Within HSE06 ΔSCF on r2SCAN+rVV10 geometries, a surface N atom (bonded to 2 H and Si, and to Si of the adsorbate; donating an H bond to N; level with the adsorbate-free surface's top heavy atom) beside intact adsorbed SiH2 on NH2/NH-terminated β-Si3N4(0001) with 6.0 NH2 nm⁻² and 6.0 NH nm⁻² (adsorbed at a surface density of 0.67 × 10¹⁴ per cm²) (remark: its lab check passed, but had no case like this) is found to have a BE(N 1s) relative to E_vac of the surface prior to adsorption (single-line experimental calibration) of 403.06 eV and a N 1s binding energy shift relative to the substrate peak of 2.62 eV.